Compound  Space group  System  expt.  Functional  Heat of formation [eV per atom]
CPNBr2  Pnma  -  -  r²SCAN+D4  0.10
iridium disulfide  P-3m1  non-spin-polarized  IrS2 (Pnma): formation enthalpy -138 kJ/mol  r²SCAN+rVV10  -0.38
KYO2  R-3m  -  -  r²SCAN+rVV10  -3.07
La3Ta2N6  I4/mmm  -  -  r2SCAN meta-GGA  -1.64